Simulation summary

With r2SCAN+U, we obtain for ZnAlMoO4 (#63) a maximum integrated spin magnetization within an atomic sphere of 1.75 Bohr magnetons and an energy difference E_non-AM − EAM between the most stable non-altermagnetic and altermagnetic orders of -0.5 meV per magnetic atom.
Calculations on Na3FeSe3 (P21/c) with r²SCAN yield a maximum integrated spin magnetization within an atomic sphere of 3.49 Bohr magnetons and an energy difference E_non-AM − EAM between the most stable non-altermagnetic and altermagnetic orders of -168 meV per magnetic atom.
Calculations on Mn(HF2)2 (#70) with r2SCAN+U yield a maximum integrated spin magnetization within an atomic sphere of 4.38 Bohr magnetons.
With r²SCAN, we obtain for MnPd3O8 (#166) a maximum integrated spin magnetization within an atomic sphere of 2.53 Bohr magnetons.